Computed values

A (111)-oriented surface of Ca5AgO6 [C2/m] (top layer Ca2O2, then CaAgO2) was studied in DFT-r2SCAN, where its surface energy equals 1.15 J/m2.
A (001)-oriented surface of Sc2ZrN3 [Immm] (top layer half a plane of ZrN, then ScN) was studied in DFT-r2SCAN, where its work function Φ equals 2.04 eV.
Within r²SCAN+rVV10 with HSE06 band edges, F on the Te site (FTe) in Mg2TeS [P3m1] (in the growth regime where the defect forms most readily) is found to have a formation energy for EF in the middle of the band gap of 0.28 eV.
F on the O site (FO) in CaGa2O4 [Pna2_1] (4a position (0.09, 0.13, 0.52), optimal growth conditions for forming this defect) was studied in r²SCAN with HSE06 band edges, where its formation energy for EF in the middle of the band gap equals 0.10 eV.
Within r²SCAN with HSE06 band edges, Ti on the Si site (TiSi) in HP2-SiS2 (atomic position 4e: 0.37, 0.13, 0.0) is found to have a ZPL position for hole capture by a center of charge -1 of 2.98 eV, a Franck–Condon shift for hole capture at charge -1 of 0.38 eV, an average phonon energy ⟨ħω⟩ for hole trapping at a defect of charge -1 of 48 meV, a Huang–Rhys factor S (lower bound, hole capture, q = -1) of 8.0, a ΔEb (classical, nonradiative hole capture, q = -1) of 4.38 eV and an Eem (radiative h⁺ capture, initial charge -1) of 2.60 eV.
The O self-interstitial (O_i) in orthorhombic Sc2W3O12 was studied in r²SCAN with HSE06 band edges (remark: further charges may be stable), where its number of singly occupied orbitals in the +1 charge state equals 1, its number of singly occupied orbitals in the 0 charge state equals 0.00 and its number of singly occupied orbitals in the -2 charge state equals 0.00.
The (10-10) surface of KNbS2 [P63/mmc] (ending in S over KNb, from the bulk band edges) was studied in DFT-HSE06, where its ionisation energy equals 3.34 eV.
Ca vacancy (V_Ca) diffusion in CaCu2O4 [I4_1/a] (ion charge: 2, path: the easiest) was studied in HSE06 on a learned potential's paths, where its activation energy for migration equals 1.72 eV.
Within DFT-r2SCAN, the (001) surface of PbTiO3 [P21/m] (ending in O over O and Pb, from the bulk band edges) is found to have an ionisation energy of 5.48 eV. Experimentally, PbTiO3 (P4mm) has an ionisation energy of 6.9 eV (valence band maximum relative to vacuum).
A neutral vacancy on the Ga sublattice (VGa) in Ag2Ga2SeS3 [C2] (gallium-rich environment) was studied in DFT-r2SCAN, where its E_form equals 4.53 eV.
Within r²SCAN with HSE06 band edges, Ga on Ge's site in K2GeF6 [P-3m1] (in the growth that favours it most) (remark: further charges may be stable) is found to have a formation energy for EF in the middle of the band gap of -0.58 eV.
The (10-11) surface of InGeTe3 [P-31m] (ending in Te over In) was studied in r²SCAN+rVV10, where its displacement of surface tellurium atoms away from the middle of the slab equals -0.03 Å.
9R-BaMnO3 was studied in r²SCAN+U, where its ΔEf equals -2.54 eV atom⁻¹.
A neutral Sc vacancy in Sc3GaC [Pm-3m] (Sc-rich) was studied in DFT-r2SCAN, where its E_form equals 4.32 eV.
TiTe2 [P-3m1] was studied in r²SCAN+rVV10, where its relaxation strain of the exfoliated layer equals -0.5 %, its interlayer spacing in the crystal equals 6.62 Å and its minimum interatomic separation between neighbouring layers equals 3.89 Å.
Within r²SCAN with HSE06 band edges, La on the Hf site (LaHf) in HfO2 [Pca2_1] (in the growth regime where the defect forms most readily) is found to have a formation energy for EF in the middle of the band gap of 0.75 eV.
Within r²SCAN with HSE06 band edges, Li on the C site (LiC) in 4H-SiC (Wyckoff site 2a, x = 0, y = 0, z = 0.19) (remark: further charges may be stable) is found to have a ZPL position for hole capture by a center of charge +1 of 1.61 eV, a Franck–Condon shift for hole capture at charge +1 of 0.59 eV, an average phonon energy ⟨ħω⟩ for hole trapping at a defect of charge +1 of 58 meV, a Huang–Rhys factor S (lower bound, hole capture, q = +1) of 10.1, a ΔEb (classical, nonradiative hole capture, q = +1) of 0.45 eV and an Eem (radiative h⁺ capture, initial charge +1) of 1.03 eV.
A (101)-oriented surface of BaNb7O9 [P4/mmm] (top layer 2 O, then Nb2O2) was studied in DFT-r2SCAN, where its work function Φ equals 3.77 eV.
Within DFT-r2SCAN, a (001)-oriented surface of SmRu2Ge2 [I4/mmm] (top layer half a plane of Sm, then Ge) is found to have an isotropic surface stress f (tensile positive) of 0.3 N/m.
A (210)-oriented surface of orthorhombic Y2TiO5 (top layer 4 O, then O) was studied in DFT-r2SCAN, where its surface energy equals 0.93 J/m2.
Within DFT-HSE06, a (001)-oriented surface of Ca3AlSb3 [Pnma] (top layer Ca, then CaSb, from the bulk band edges) is found to have an ionisation energy of 2.76 eV.
Within r²SCAN with HSE06 band edges, a Se-on-Ge antisite defect (SeGe) in Ag2BeGeSe4 [I-4] (remark: further charges may be stable) is found to have a luminescence band width at 300 K for capture of a hole by the defect with charge -1 of 0.37 eV.
The (105) surface of Ca4MgS5 [Immm] (ending in Ca4MgS5 over Ca4MgS5) was studied in DFT-r2SCAN, where its displacement of surface calcium atoms away from the middle of the slab equals -0.03 Å and its displacement of surface magnesium atoms away from the middle of the slab equals -0.27 Å.
A Te-on-Sb antisite defect (TeSb) in CdInSbTe [R3m] was studied in r²SCAN+rVV10 with HSE06 band edges, where its (0/+) thermodynamic transition level above the valence band edge equals 0.81 eV and its (0/+) thermodynamic transition level below the conduction band edge equals 0.00 eV.
O on As's site in chalcopyrite CdSnAs2 [I-42d] (in the growth that favours it most) was studied in r²SCAN+rVV10 with HSE06 band edges, where its formation energy E_f of the defect with charge +1 for a Fermi level at the top of the valence band equals 1.24 eV, its formation energy E_f of the defect with charge 0 for a Fermi level at the top of the valence band equals 1.51 eV and its formation energy E_f of the defect with charge -1 for a Fermi level at the top of the valence band equals 2.12 eV.
Within DFT-r2SCAN, a (10-11)-oriented surface of β-Ca3N2 (top layer Ca, then N, Ca and N) is found to have a filled surface-state position with respect to the VB maximum of 0.17 eV, an unoccupied surface-state depth (Ec − Ess) of 0.17 eV and an isotropic surface stress f (tensile positive) of 0.7 N/m.
Au on Si's site next to B on Si's site in diamond cubic Si [Fd-3m] was studied in DFT-HSE06, where its E_bind for EF at the VBM (positive means attraction) equals 0.56 eV, its E_bind for EF at midgap (positive means attraction) equals -0.07 eV, its E_bind for EF at the CBM (positive means attraction) equals -0.52 eV and its E_bind for neutral pair from neutral constituents (positive means attraction) equals 0.49 eV.
A (11-20)-oriented surface of Zn4CoO5 [P3m1] (top layer Zn4CoO5, then Zn4CoO5, pattern: 2 of 2 that end so) was studied in r²SCAN+U, where its displacement of surface oxygen atoms away from the middle of the slab equals 0.00 Å, its displacement of surface zinc atoms away from the middle of the slab equals -0.24 Å and its displacement of surface cobalt atoms away from the middle of the slab equals -0.18 Å.
Within DFT-r2SCAN, a substitutionally disordered alloy of Ru0.25Cr0.75Si [P2_13] is found to have a volume of 12.5 Å^3/atom.
A vacancy on the B sublattice (VB) in Sr6YAl(BO3)6 [R-3] was studied in r²SCAN with HSE06 band edges, where its (+/2+) thermodynamic transition level above the valence band edge equals 0.95 eV, its (+/2+) thermodynamic transition level below the conduction band edge equals 5.87 eV, its (0/+) thermodynamic transition level above the valence band edge equals 2.08 eV, its (0/+) thermodynamic transition level below the conduction band edge equals 4.74 eV, its (-/0) thermodynamic transition level above the valence band edge equals 2.40 eV and its (-/0) thermodynamic transition level below the conduction band edge equals 4.42 eV.
Within r²SCAN+rVV10 with HSE06 band edges, a vacancy on the Mg sublattice (VMg) in Mg2Ga2SeS4 [P-3m1] (in the growth regime where the defect forms most readily) is found to have a formation energy for EF in the middle of the band gap of 1.46 eV.
Within DFT-HSE06, the H interstitial (H_i) in Ba2InNbO6 [Fm-3m] is found to have a (-/+) thermodynamic transition level above the valence band edge of 4.04 eV and a (-/+) thermodynamic transition level below the conduction band edge of 1.08 eV.